Computed values

| formula | symmetry | case | method | remark | result | experimental value |
|---|---|---|---|---|---|---|
| SnSi5C6 | C2 | at a pressure of 10 GPa | PBE | - | m_h* (harmonic average over directions) 0.550 m₀ | - |
| Al2GaInO6 | R3 | -3.6% (0001) biaxial strain, out-of-plane dimension fixed | PBE | - | m_h* (harmonic average over directions) 2.376 m₀ | - |
| ZrPbSr2O6 | P4/mmm | - | WC | doubtful | m_h* (harmonic average over directions) 0.566 m₀ | - |
| VTaK2O6 | Amm2 | biaxially strained by -0.75% in the (001) plane | PBEsol | doubtful | m_h* (harmonic average over directions) 1.516 m₀ | - |
| AgPO3 | R3m | - | r2SCAN | - | m_h* (harmonic average over directions) 2.989 m₀ | - |
| TiSc2BaO6 | R32 | - | r2SCAN | doubtful | m_h* (harmonic average over directions) 1.653 m₀ | - |
| Hf2PbCaO6 | P4/mmm | - | r2SCAN | doubtful | m_h* (harmonic average over directions) 1.833 m₀ | - |
| AlSc2N3 | C2/c | - | PBEsol | - | m_h* (harmonic average over directions) 0.398 m₀ | - |
| ordered Ga0.5Al0.5N | P3m1 | biaxially strained by +2.4% in the (0001) plane | LDA | - | m_h* (harmonic average over directions) 0.589 m₀; energy relative to the unstrained structure 16.66 meV/atom; half-trace of the in-plane stress tensor (compression negative) 9.986 GPa | - |
| w-AlN | - | -4.5% uniaxial strain parallel to [11-20] | r2SCAN | - | m_h* (harmonic average over directions) 0.814 m₀ | - |
| InScY2N4 | Cm | - | PW91 | - | m_h* (harmonic average over directions) 0.575 m₀ | - |
| TaY3O7 | Cmcm | biaxially strained by +2% in the (001) plane | PBE | - | m_h* (harmonic average over directions) 1.711 m₀; energy relative to the unstrained structure 8.710 meV/atom; half-trace of the in-plane stress tensor (compression negative) 5.282 GPa | - |
| Hf2MgO5 | Cmcm | +2.25% uniaxial strain parallel to [001] | PBEsol | doubtful | m_h* (harmonic average over directions) 1.087 m₀ | - |
| HfTiO4 | Pmn21 | - | r2SCAN | - | m_h* (harmonic average over directions) 2.024 m₀ | - |
| AlInS3 | R-3 | - | PBEsol | - | m_h* (harmonic average over directions) 0.666 m₀; VRH shear modulus G 35.88 GPa; VRH-averaged elastic modulus E 94.97 GPa; C11 151.7 GPa; C12 72.92 GPa | - |
| LiCl | I4/mmm | - | LDA (VWN) | doubtful | m_h* (harmonic average over directions) 1.118 m₀ | - |
| hexagonal GaInO3 | - | - | PBEsol | - | m_h* (harmonic average over directions) 1.553 m₀ | - |
| tetragonal ZrOS | P4/nmm | -0.75% biaxial strain in the (001) plane | r2SCAN | - | m_h* (harmonic average over directions) 0.495 m₀ | - |
| Hg2CdSe3 | Imm2 | - | mBJ | - | m_h* (harmonic average over directions) 0.181 m₀ | - |
| Al2Cs2Br3Cl3 | Fmm2 | - | LDA | doubtful | m_h* (harmonic average over directions) 0.603 m₀ | - |
| InGaSSe | - | sheet, -0.5% biaxial strain in its plane | MS2 | - | m_h* (harmonic average over directions) 0.300 m₀ | - |
| ReY3O8 | Cmcm | - | PBE | - | m_h* (harmonic average over directions) 2.345 m₀ | - |
| PbTlI3 | Pm-3m | at a pressure of 2 GPa | PW91 | - | m_h* (harmonic average over directions) 0.075 m₀ | - |
| GeSi15 | Amm2 | +1% biaxial strain in the (010) plane | optB88-vdW | - | m_h* (harmonic average over directions) 0.224 m₀ | - |
| HfTiN2O | Cm | +3.38% shear strain between [100] and [010] | PBEsol | doubtful: the cells may differ in a second way, such as a distortion that only some of them made, so their differences needn't come from the stated change | m_h* (harmonic average over directions) 0.862 m₀; energy relative to the unstrained structure 3.470 meV/atom | - |
| ordered Hf0.25Zr0.75O2 | Cmmm | - | PBE | - | m_h* (harmonic average over directions) 2.036 m₀ | - |
| columbite TiO2 | - | - | r2SCAN | - | m_h* (harmonic average over directions) 1.536 m₀ | TiO2 (anatase, I41/amd): hole mass = 0.8 m_e |
| Ti3Ba4O10 | Cmce | -2.4% uniaxial strain parallel to [010] | PBEsol | doubtful | m_h* (harmonic average over directions) 1.594 m₀ | - |
| SnZrO4 | Pnc2 | - | LDA | - | m_h* (harmonic average over directions) 2.287 m₀ | - |
| GaS | - | sheet | r2SCAN+D3(BJ) | doubtful | m_h* (harmonic average over directions) 3.671 m₀ | - |
| InBN2 | P3m1 | - | PBEsol | - | m_h* (harmonic average over directions) 0.373 m₀ | - |
| 15R-ZnS | R3m | applied [11-20]–[1-100] shear of +6.75% | PBE | - | m_h* (harmonic average over directions) 0.441 m₀; energy relative to the unstrained structure 8.517 meV/atom; stress in shear 2.061 GPa | unstrained ZnS (phase not stated): hole mass = 0.57 m_e (average weighted mass) |